DFT results

Task: estimate the r2SCAN+rVV10 result for tetragonal CsYSe₄ (P4/nbm, No. 125).
Answer: hole mass (in the ab plane) 0.31 m_e